With WC, we obtain for antiperovskite Ti<sub>3</sub>AlC (-1.2% (001) biaxial strain) a wavenumber of the lowest-lying optical phonon at the Brillouin zone centre (negative if imaginary) of 227.1 cm^-1.
With CHGNet 0.3.0 (machine-learned potential), we obtain for ZrGeO4 [I41/a] (+3% biaxial strain in the (001) plane) an E<sub>strain</sub> of 21.08 meV/atom and a mean in-plane normal stress in the tension-positive convention of 9.739 GPa.
With PET-OMat-S (machine-learned potential), we obtain for RbNaMg2As2 [P4mm] a stiffness matrix element C44 of 9.16 GPa, a ν<sub>VRH</sub> of 0.215, a speed of sound (longitudinal, polycrystalline) of 3.254 km s⁻¹, an isotropic aggregate V<sub>S</sub> of 1.960 km s⁻¹ and an elastic-constant Debye temperature T<sub>D</sub> of 213.2 K.
With rVV10, we obtain for trigonal ordered GeS0.5Se0.5Te [P3m1, #156] a cell volume per atom of 26.3 Å3/atom.
With SevenNet-0+D3(BJ) (machine-learned potential), we obtain for rhombohedral H<sub>3</sub>OBr [R3m] a cell volume per atom of 13.7 Å3/atom.
With HISS, we obtain for Sc2PdZn [Immm] a density of electronic states g(E) within roughly 0.4 eV on either side of the Fermi level of 0.461 states/eV per atom.
Calculations on tetragonal Zr<sub>4</sub>RuCu [P4/mmm] with SevenNet-0 (machine-learned potential) yield a ΔE<sub>f</sub> of -0.23 eV/atom.
Calculations on hexagonal CaPd<sub>2</sub>Ga<sub>3</sub> [P6/mmm] with TM yield a density of electronic states g(E) within roughly 0.2 eV on either side of the Fermi level of 0.473 states/eV per atom.